Calculated properties

compound; space group; case; method; remark; result
atomic N adsorbed on bare β-Si3N4(0001); -; coverage 0.67 per nm²; rev-vdW-DF2//r2SCAN+rVV10; "not checked against measurements; the surface is metastable, as it has a lower form"; "energy of adsorption, negative when adsorption is favorable -4.08 eV; E_ad referenced to 0.5 N2 1.08 eV"
am-InGaZnO4; -; "Zn atom (bonded to 4 O; 3.67 Å from the defect) at an O vacancy (charge +2; the missing O was bonded to 2 In and 2 Zn; nearest metals Zn at 2.2 Å, In at 2.4 Å, In at 2.4 Å, Ga at 3.0 Å and Zn at 3.5 Å)"; r2SCAN; "not checked against measurements; a learned potential made the glass; includes a lasting rearrangement of the glass; without the cell's charged background, about 0.2 eV higher per unit of positive charge; with the core hole its sign may differ"; "Zn 1s BE shift (initial state only) vs. mean Zn BE of the defect-free film -0.28 eV; initial-state Zn 1s core-level shift (CLS) from the same atom's binding energy in the pristine structure -0.15 eV"
the gas-phase dissociative electron attachment e⁻ + Rh(EtCp)(CO) → Rh(CO) + EtCp⁻; -; -; PBE0-D3(BJ)//ωB97X-D3(BJ); "not checked against measurements; a ground state's spin is unsure"; thermodynamic threshold energy at 0 K 1.32 eV
gaseous AlH(SiMe3); -; name: hydrido(trimethylsilyl)aluminium; ωB97M-V//ωB97X-D3(BJ); -; "Al 3p AO contribution to the ionized MO (vertical ionization) 56 %; Al 3s AO contribution to the ionized MO (vertical ionization) 15 %; Si 3p AO contribution to the ionized MO (vertical ionization) 10 %; H 1s AO contribution to the ionized MO (vertical ionization) 5 %; C 2p AO contribution to the ionized MO (vertical ionization) 4 %; proportion of the orbital losing an electron on vertical ionization that is not described by the free atoms' occupied shells 7 %"
the gas-phase reaction NbF4(NMe2) → NbF4 + NMe2; -; -; a collision-limit estimate on CCSD(T)//PBE0-D3(BJ); not checked against measurements; "log10(k∞,max/s⁻¹) at 200 °C -14.7; log10(k∞,max/s⁻¹) at 300 °C -8.7; log10(k∞,max/s⁻¹) at 400 °C -4.6"
hexagonal VB2; -; -; RPBE + Boltzmann transport; the same calculation in r2SCAN missed its lab check; "ρ_a(673 K), phonon-limited 27.4 μΩ·cm; electrical resistivity due to phonon scattering at 673 K, current along c 20.7 μΩ·cm; direction-averaged phonon-limited resistivity at 673 K 24.8 μΩ·cm"
MoO2Cl2 adsorbed on Ir(111), with a quarter layer of O in fcc hollows (2×2); -; coverage 0.98 per nm², intact; vdW-DF2; "not checked against measurements; a bond of the surface opens"; energy of adsorption, negative when adsorption is favorable -1.39 eV
gaseous HfHF2; -; name: difluorohydridohafnium; ωB97M-V//ωB97X-D3(BJ); -; "Hf 5d contribution to the orbital occupied by the extra electron at the optimized anion geometry 48 %; Hf 6s contribution to the orbital occupied by the extra electron at the optimized anion geometry 44 %; added-electron orbital character not attributable to occupied free-atom shells (geometry-optimized anion) 6 %; r.m.s. radius of the attached electron's orbital in the geometry-optimised anion 2.1 Å"
surface reaction BCl(ads) → B(ads) + Cl(ads) on Mo(111); -; -; r2SCAN+rVV10//rev-vdW-DF2; not checked against measurements; Δ_rE for separately adsorbed species -0.93 eV
wurtzite AlN; P6_3mc; Sb(Al) defect, neutral, 1e20 defects/cm³; HSE06 (partly with r2SCAN force constants) + T-matrix and Boltzmann transport; the same calculation in r2SCAN missed its lab check; "average phonon-defect scattering rate at 2 THz due to the mass difference only 2.1 ns⁻¹; average phonon-defect scattering rate at 3 THz due to the mass difference only 19 ns⁻¹; average phonon-defect scattering rate at 4 THz due to the mass difference only 180 ns⁻¹; average phonon-defect scattering rate at 6 THz due to the mass difference only 140 ns⁻¹; average phonon-defect scattering rate at 8 THz due to the mass difference only 59 ns⁻¹; average phonon-defect scattering rate at 12 THz due to the mass difference only 70 ns⁻¹"
wurtzite GaN; P6_3mc; B(Ga)–N(i) center, charge +2, spin 1/2, about Cs symmetry; DD-PBE0 on HSE06 geometries; -; "spin population summed over all B atoms -0.01 electrons; spin population summed over all Ga atoms 0.10 electrons; spin population summed over all N atoms 0.91 electrons"
Lu-doped zinc-blende GaN (41.7% of cations replaced); -; stress-free, one quasi-random Ga28Lu20N48 cell; r2SCAN+rVV10; not checked against measurements; a-axis lattice constant 4.740 Å
amorphous In-Ga-Zn oxide (In:Ga:Zn = 2:1:1); -; "O atom (bonded to 2 In and 1 Ga; 3.90 Å from the defect) at interstitial H (charge -1; as a hydroxyl; nearest metals Ga at 2.5 Å, Ga at 2.6 Å, In at 2.8 Å, Ga at 3.1 Å and Ga at 3.1 Å)"; HSE06 on r2SCAN geometries; "such values missed their lab check; a learned potential made the glass; it may ionize in a larger cell; metals trap two of the electrons, and in HSE06 such forms are almost never as stable as charge +1; includes a lasting rearrangement of the glass"; ¹⁷O NMR quadrupolar coupling parameter C_Q 5.45 MHz
AsH3(ads) on a-Al2O3, OH site density 7.2 /nm²; -; coverage 0.90 per nm², intact; rev-vdW-DF2//r2SCAN+rVV10; "not checked against measurements; one small patch, and a learned potential made the glass; the surface is metastable, as it has a lower form"; energy of adsorption, negative when adsorption is favorable -0.34 eV
α-quartz SiO2; -; V(O)–H(i) center, charge -1, C1 symmetry, local vibrational mode: the 2nd highest of 2, in a phonon gap; RPBE at r2SCAN's lattice; its lab check passed, but had no case like this; harmonic vibrational frequency 944 cm⁻¹
Si dangling bond backed by two Si and one Ge near the interface of the HfO2/SiO2 stack on Si0.5Ge0.5(001) strained to Si; -; 0.6 Å into the Si0.5Ge0.5 from interface 4, the lower (001) face of Si0.5Ge0.5 against SiO2, total charge 0, reaction: Si• + H2 → Si-H + H; HSE06; "one path at one site in one model; the released atom ends up bonded, not free; this method missed its lab check"; "ΔE_IS vs. DB⁰ + H2(g) 0.33 eV; energy of the separated products relative to the separated reactants 1.23 eV"
clean (110) surface of RuAl; -; "C atom (bonded to O and Cr, and to 2 Ru and Al of the surface; one of 4 alike) of intact adsorbed Cr(CO)6, coverage 1.00 per nm²"; RPBE ΔSCF on r2SCAN+rVV10 geometries; "not checked against measurements; at best metastable, as a reacted form is lower"; XPS chemical shift of C 1s vs. C bonded to O and Cr in the free Cr(CO)6 molecule, corrected by adding the adsorbate-free surface's work function -3.38 eV
cubic Sc2O3; Ia-3; N on O's site next to a vacancy of O, charge -1, atom: Sc with 1 N at 2.10 Å and 4 O at 2.12 to 2.20 Å, 2.1 Å from the defect; r2SCAN; leaves out electrons in basins with no nucleus; "ground-state Bader charge of Sc 1.84 e; Δq_Bader(Sc) relative to the pristine bulk -0.23 e"
amorphous 1:3:6 indium-gallium-zinc oxide; -; "O atom (bonded to 1 In, 1 Ga and 1 Zn; 1.74 Å from the defect) at interstitial H (charge +1; as a hydroxyl; nearest metals Ga at 2.3 Å, Zn at 2.5 Å, In at 2.6 Å, In at 2.9 Å and Ga at 2.9 Å)"; r2SCAN; "not checked against measurements; a learned potential made the glass; without the cell's charged background, about 0.2 eV higher per unit of positive charge; with the core hole its sign may differ"; "O 1s BE shift (initial state only) vs. mean O BE of the defect-free film 0.24 eV; initial-state O 1s core-level shift (CLS) from the same atom's binding energy in the pristine structure 0.54 eV"
amorphous In-Ga oxide (In:Ga = 1:1); -; "O atom (bonded to 1 In and 2 Ga; 2.67 Å from the defect) at an O vacancy holding two H (charge +2; as one H on metal and a hydroxyl; the missing O was bonded to 1 In and 2 Ga; nearest metals Ga at 1.8 Å, Ga at 1.9 Å, In at 2.4 Å, Ga at 3.4 Å and In at 3.8 Å)"; r2SCAN; "not checked against measurements; a learned potential made the glass; without the cell's charged background, about 0.2 eV higher per unit of positive charge; with the core hole its sign may differ"; "O 1s BE shift (initial state only) vs. mean O BE of the defect-free film 0.94 eV; initial-state O 1s core-level shift (CLS) from the same atom's binding energy in the pristine structure 0.49 eV"
amorphous ternary oxide containing indium and gallium in a mole ratio of 3 to 1; -; "Ga atom (with a share of the trapped electrons; neighbours O at 1.85, 1.88 and 1.93 Å; nearest metal In at 2.56 Å; 4.25 Å from the defect) at interstitial H (charge -1; as a hydroxyl; nearest metals In at 2.7 Å, In at 2.7 Å, In at 2.7 Å, Ga at 2.8 Å and In at 3.2 Å)"; r2SCAN ΔSCF; "not checked against measurements; a learned potential made the glass; metals trap two of the electrons, and in HSE06 such forms are almost never as stable as charge +1; includes a lasting rearrangement of the glass; without the cell's charged background, about 0.2 eV higher per unit of positive charge"; Ga 2p chemical shift in binding energy, referenced to the average of all Ga sites in the defect-free film -0.18 eV
ZrO2 in non-crystalline form; -; one H2 molecule, at one cell's bottleneck, in a ring of 4 Zr and 4 O atoms, centred 1.55 Å from the nearest atom of the undisturbed glass, closest contact H to O 1.33 Å; transition-state theory on r2SCAN+rVV10; "not checked against measurements; a learned potential made the glass; for the intact gas, which may also react with the glass; uncertain by an order of magnitude or more; a real film may be far more permeable"; "log₁₀ gas permeability in mol·m/(m²·s·Pa), that cell, dilute limit, 25 °C -43.2; log₁₀ gas permeability in mol·m/(m²·s·Pa), that cell, dilute limit, 200 °C -32.4; log₁₀ gas permeability in mol·m/(m²·s·Pa), that cell, dilute limit, 400 °C -26.9"
the reaction CH3CH(CH3)NCCH* → CH3C(CH3)NCCH* + H* on Co/Si-terminated CoSi(100); -; -; harmonic transition-state theory on RPBE//rev-vdW-DF2; -; "log10(k_1/s⁻¹), forward step, T = 200 °C 1.5; log10(k_1/s⁻¹), forward step, T = 300 °C 3.5; log10(k_1/s⁻¹), forward step, T = 400 °C 4.9; common logarithm of the rate constant of the back reaction in s⁻¹ per site, at 300 °C and unit coverages 7.5"
an isolated pair of neutral As and Cd atoms; -; lowest electronic state found; scalar-relativistic r2SCAN; -; "E(HOMO) at a distance of 0.3 Å -4.45 eV; E(HOMO) at a distance of 0.35 Å -2.36 eV; E(HOMO) at a distance of 0.4 Å -4.31 eV; E(HOMO) at a distance of 0.45 Å -1.97 eV; E(HOMO) at a distance of 0.5 Å -2.30 eV; E(HOMO) at a distance of 0.6 Å -2.33 eV"